Computed values

At the DFT (PBEsol) level, substitutional Si on the Ga site (site 1 of 3) in trigonal Ga<sub>3</sub>Al<sub>3</sub>P<sub>2</sub>As<sub>4</sub> (space group P3m1, No. 156) (1 in 9) shows a unit-cell parameter a of 3.953 angstrom, a c of 19.44 angstrom, an average distance from the dopant site to its 4 nearest neighbors of 2.353 angstrom and a lattice volume change on a per-atom basis of -0.034 %. Experiment gives bulk InAs (zinc blende, F-43m) a band gap of 0.36 eV. According to rSCAN, a (0 0 1)-oriented surface of rock salt InAs (16.9 Å film) has a theoretical energy gap of 0.00 eV. According to HSE06@PBE, monoclinic LaYNb<sub>2</sub>O<sub>8</sub> (space group C2, No. 5) has a theoretical largest energy gap near the Fermi level of 5.541 eV and a theoretical HOMO-LUMO energy gap ΔE<sub>HL</sub> of 5.541 eV. According to optB88-vdW, monoclinic Ba<sub>3</sub>PbS<sub>4</sub>O<sub>12</sub> (space group Pm, No. 6) (remark: doubtful: it includes the strain energy of another functional's geometry) has a formation energy from the elements of -2.20 eV/atom. According to MACE-MPA-0 (machine-learned potential), a (0 0 1)-oriented surface of tetragonal BaO<sub>2</sub> (space group I4/mmm, No. 139) (13.7 Å film) has a surface energy per unit area of 0.40 J/m^2. According to hybrid DFT (HSE06), a two-dimensional (2D) nanosheet of trigonal ZrSSe (space group P3m1, No. 156) (4 layers) (remark: doubtful) has an ionization energy of 5.99 eV. According to r2SCAN+D3(BJ), trigonal ordered MoS<sub>1.25</sub>Se<sub>0.75</sub> (space group P3m1, No. 156) has a unit-cell parameter a of 3.216 angstrom and a c of 25.20 angstrom. At the PET-OMat-S (machine-learned potential) level, Cs2LiSbI5Br (space group Pm) shows a formation energy from the elements of -1.14 eV/atom. At the hybrid DFT (HSE06) level, a (0 0 1)-oriented surface of cubic NaAsF<sub>6</sub> (space group Fm-3m, No. 225) (4.0 Å film) shows an ionization energy of 11.28 eV. Experiment gives CdTiO3 (α) a formation enthalpy of -294.42 kcal/mol (298 K). According to MACE-MPA-0 (machine-learned potential), rhombohedral CdTiO<sub>3</sub> (space group R3c, No. 161) has a formation energy from the elements of -2.38 eV/atom. At the MS2 level, a (1 0 0)-oriented surface of byströmite (MgSb<sub>2</sub>O<sub>6</sub>) (9.5 Å film) (remark: doubtful: it includes the strain energy of another functional's geometry) shows a surface energy per unit area of 1.42 J/m^2. At the DFT (PBE) level, Pb substituting for In in LaPd2In (space group P63/mmc) (1 in 8) shows a DOS within ~0.4 eV of E<sub>F</sub> of 0.535 states/eV per atom. According to MACE-MPA-0 (machine-learned potential), orthorhombic ordered In<sub>0.25</sub>Al<sub>0.75</sub>Sb (space group Pmm2, No. 25) has a modulus of rigidity (Hill average) of 22.48 GPa, a Hill-averaged Young's modulus of 58.44 GPa, a Poisson's ratio from the Hill-averaged bulk and shear moduli of 0.300, a Vickers hardness predicted by an empirical model of 3.395 GPa, a v<sub>L</sub> (polycrystal) of 4.166 km/s and a polycrystalline shear wave velocity of 2.228 km/s. According to AM05, the (11-20) surface of Cd2ZnS2Se (space group P3m1) (4.1 Å film) has a surface energy per unit area of 0.34 J/m^2. At the PBE+D3(BJ) level, trigonal TaSnS<sub>4</sub> (space group P-3m1, No. 164) shows a DOS within ~0.4 eV of E<sub>F</sub> of 0.276 states/eV per atom. According to PBE+D3(BJ), phenacite-type Ge<sub>3</sub>N<sub>4</sub> has a theoretical energy gap of 2.00 eV.